Q: What does optB86b-vdW give for RbCdCl3 [P63/mmc, no. 194] (-1.5% equibiaxial strain in (10-10))?
A: The computed minimum direct band gap is 3.495 eV.

Task: estimate the DFT (r2SCAN) result for RbScGeBr3Cl3 [P1, no. 1].
Answer: mean electronic dielectric constant ε∞ 3.280 and n_avg (long-wavelength limit, mean over directions) 1.811

Q: What does hybrid DFT (HSE06) give for SrAu2AgZn2 [P-3m1, no. 164]?
A: The computed E_gap is 0.00 eV.

Q: What does hybrid DFT (HSE06) give for W2IrRh [I4/mmm, no. 139] (remark: doubtful: it includes the strain energy of another functional's geometry)?
A: The ΔEf is -0.29 eV atom⁻¹.

Task: estimate the PBEsol+SOC result for MnCo2Ga3 [P4/mmm, no. 123] (-3.6% equibiaxial strain in (110)).
Answer: magnetization M 0.39 Bohr magnetons per atom

Q: What does hybrid DFT (HSE06) give for SrO2 [C2/c, no. 15] (-2.25% equibiaxial strain in (001))?
A: The computed E_gap is 4.97 eV.

Task: estimate the DFT-PBEsol result for IrAgCuAl [F-43m, no. 216] (in the unit cell of IrPdCuAl).
Answer: lowest optical-branch frequency at the BZ center (negative for an imaginary mode) 150.1 cm⁻¹

Task: estimate the r²SCAN+D3(BJ) result for Mg2SCl2 [R-3m] (remark: doubtful).
Answer: c-axis phonon thermal conductivity κph at T = 300 K 1.138 W m⁻¹ K⁻¹

Q: What does DFT (r2SCAN) give for ZnPbBi2 [I-42d]?
A: The lowest optical-branch frequency at the BZ center (negative for an imaginary mode) is 23.91 cm⁻¹.

Q: What does DFT-PBEsol give for MgSnSbBi [R3m, no. 160]?
A: The computed E_gap is 0.00 eV.

Q: What does GAM give for RbPN2 [Fd-3m, no. 227]?
A: The atomic volume is 13.3 Å3/atom.

Task: estimate the DFT-PBEsol result for TaPd2P2 [P-3m1, no. 164].
Answer: ΔEf -0.52 eV atom⁻¹

Task: estimate the DFT (r2SCAN) result for Mg2SiSeS3 [P1] (remark: doubtful).
Answer: harmonic mean of the directional hole effective masses 1.343 m_0

Task: estimate the HSE12 result for L12 Ni3Sn [Pm-3m, no. 221] (+1.5% equibiaxial strain in (001)).
Answer: lowest optical-branch frequency at the BZ center (negative for an imaginary mode) 133.9 cm⁻¹

Q: What does r²SCAN+SOC give for Cs2Cd2SSe2 [C2/m, no. 12] (in the unit cell of Rb2Cd2SSe2)?
A: The computed E_gap is 1.94 eV.

Q: What does DFT-PBEsol give for TiVNb6 [P4/mmm, no. 123] (in the unit cell of TiVMo6)?
A: The electronic density of states near the Fermi level (within about 0.2 eV) is 1.461 states/eV per atom.